{"compound": "C13H14ClN3O3", "space_group": "P-1", "method": "r²SCAN+rVV10", "NN C–Cl separation [Å]": 1.75}
{"compound": "MnNi₂Cu", "space_group": "No. 119", "method": "r²SCAN", "ε″ (interband, 3 eV)": 14, "ε″ (interband, 5 eV)": 7.1}
{"compound": "LaScCo10", "space_group": "Pmmm", "method": "r²SCAN", "number of electrons in occupied 3d states per Co atom": 7.8, "band center ε_3d − E_F of occupied Co states [eV]": -2.78}
{"compound": "CuAl₅Te₈", "space_group": "No. 5", "method": "r²SCAN+rVV10 shifted to the HSE06 gap", "static index of refraction (electronic only)": 2.76, "high-frequency dielectric constant": 7.63, "n(589 nm)": 3.09, "birefringence Δn at long wavelengths": 0.012, "refractive-index anisotropy at 589 nm": 0.052, "photon energy hν at the 1 per micron onset of direct absorption [eV]": 2.22}
{"compound": "C₈H₂₀NiO₈", "space_group": "No. 2", "method": "r²SCAN+rVV10 shifted to the HSE06 gap", "n(589 nm) at 53° from the b axis": 1.51, "principal index of refraction at λ = 589 nm with vibration direction 38° from c": 1.57, "n(589 nm) at 43° from the b axis": 1.61}
{"compound": "SnGeO₃", "space_group": "No. 148", "method": "r²SCAN+rVV10", "Pugh's ductility index (B/G)": 1.40, "longitudinal sound velocity v_L [km s⁻¹]": 4.14, "transverse acoustic velocity [km s⁻¹]": 2.50, "mean sound velocity v_m [km s⁻¹]": 2.76, "T_Debye [K]": 337, "κ_min [W/m-K]": 0.85}
{"compound": "La₄NiSn₈", "space_group": "No. 25", "method": "r²SCAN", "number of electrons in occupied 5d states per La atom": 2.2, "band center ε_5d − E_F of occupied La states [eV]": -1.91, "number of electrons in occupied 4f states per La atom": 0.1, "band center ε_4f − E_F of occupied La states [eV]": -1.31, "number of electrons in occupied 3d states per Ni atom": 8.9, "band center ε_3d − E_F of occupied Ni states [eV]": -1.91}
{"compound": "HgB2C8N8", "space_group": "P-3m1", "method": "r²SCAN+rVV10 shifted to the HSE06 gap", "static index of refraction (electronic only)": 1.62, "high-frequency dielectric constant": 2.62, "n(589 nm)": 1.64, "birefringence Δn at long wavelengths": 0.003, "refractive-index anisotropy at 589 nm": 0.004, "Abbe number (ν_d)": 48}
{"compound": "TiTaPdAu", "space_group": "No. 99", "method": "r²SCAN", "Fermi-level density of states g(E_F) in the presence of SOC [per eV per atom]": 0.43}
{"compound": "HfMnAu₆", "space_group": "No. 12", "method": "r²SCAN", "net magnetic moment μ [Bohr magnetons per atom]": 0.6}
{"compound": "Ag₅Ga₂Sn₂", "space_group": "No. 2", "method": "r²SCAN", "average atomic basin volume of silver from Bader analysis [Å3]": 19.1, "average atomic basin volume of gallium from Bader analysis [Å3]": 16.7, "average atomic basin volume of tin from Bader analysis [Å3]": 24.5}
{"compound": "NiCu", "space_group": "No. 8", "method": "r²SCAN", "number of electrons in occupied 3d states per Ni atom": 8.9, "band center ε_3d − E_F of occupied Ni states [eV]": -1.80, "number of electrons in occupied 3d states per Cu atom": 9.8, "band center ε_3d − E_F of occupied Cu states [eV]": -2.96}
{"compound": "NiAg₃Al₆", "space_group": "No. 58", "method": "r²SCAN", "V_zz(Ni) [×10²¹ V/m²]": 2.06, "electric field gradient asymmetry η at the nickel nucleus": 0.46, "modulus of the nickel nuclear quadrupole coupling e²Qq/h [MHz]": 8.08, "highest ν_NQR(Ni) [MHz]": 4.18}
{"compound": "C₅H₉N₃", "space_group": "No. 19", "method": "r²SCAN+rVV10", "energy above hull (E_hull) [meV atom⁻¹]": 137, "E_coh per atom [eV/atom]": 4.47, "mass density [g/cm^3]": 1.37}
{"compound": "FeCo₆Al₅", "space_group": "No. 65", "method": "r²SCAN", "Fe-3d N(E_F) per eV per Fe atom": 0.22, "Co-3d N(E_F) per eV per Co atom": 0.39, "Al-3p N(E_F) per eV per Al atom": 0.13}
{"compound": "Zr2CoPd", "space_group": "C2/m", "method": "r²SCAN", "number of electrons in occupied 4d states per Zr atom": 3.0, "band center ε_4d − E_F of occupied Zr states [eV]": -2.20, "number of electrons in occupied 3d states per Co atom": 7.8, "band center ε_3d − E_F of occupied Co states [eV]": -2.07, "number of electrons in occupied 4d states per Pd atom": 9.2, "band center ε_4d − E_F of occupied Pd states [eV]": -3.75}
{"compound": "LiDySe₂", "space_group": "No. 166", "method": "r²SCAN", "number of electrons in occupied 5d states per Dy atom": 1.8, "number of electrons in occupied 4p states per Se atom": 4.9, "VBM-referenced center of mass of the occupied Se 4p partial DOS [eV]": -1.89}
{"compound": "C7H7NS4W", "space_group": "P-1", "method": "r²SCAN+rVV10", "average electron effective mass [m_e]": 3.20}
{"compound": "SrYbCd₂Bi₄", "space_group": "No. 107", "method": "r²SCAN+rVV10", "density of states at the Fermi level [per eV per atom]": 0.32}
{"compound": "CeZnF₆", "space_group": "No. 148", "method": "r²SCAN", "NN Zn–F separation [Å]": 2.01, "NN Ce–F separation [Å]": 2.17}
{"compound": "MgAuF₅", "space_group": "No. 2", "method": "r²SCAN", "elastic constant C24 [GPa]": -1.0, "elastic constant C25 [GPa]": -2.8, "elastic constant C26 [GPa]": -9.8, "elastic constant C34 [GPa]": 2.9, "elastic constant C35 [GPa]": -11.1, "elastic constant C36 [GPa]": -10.4}
{"compound": "LiBa₃SbO₆", "space_group": "No. 167", "method": "r²SCAN", "effective mass of conduction electrons within the a–b plane [m_e]": 0.57, "electron effective mass along c [m_e]": 0.37}
{"compound": "Ba2YGaS5", "space_group": "P-1", "method": "r²SCAN+rVV10", "modulus of rigidity [GPa]": 25.2, "Young's modulus (Y) [GPa]": 63.2, "ν": 0.26, "mass density [g/cm^3]": 4.20, "modulus of hydrostatic compression [GPa]": 42.7, "universal elastic anisotropy (A_U)": 0.27}
{"compound": "Cs₃TlNp₂O₉", "space_group": "No. 164", "method": "HSE06", "calculated bandgap [eV]": 2.2}